Calculated properties

According to PBE, CsGaS2-mC16 (C2/c) (+2.4% biaxial strain in the (001) plane, other dimensions held) has a mean distance to the nearest neighbour of 2.695 Å, a shortest distance from Ga to its first shell of neighbours of 2.329 Å and a longest distance from Ga to its first shell of neighbours of 2.329 Å.
According to r2SCAN, scandium orthotantalate (I4₁/a) (+3.38% [110]/[001] shear strain) has a mean distance to the nearest neighbour of 1.940 Å, a shortest distance from O to its first shell of neighbours of 1.895 Å and a longest distance from O to its first shell of neighbours of 1.901 Å.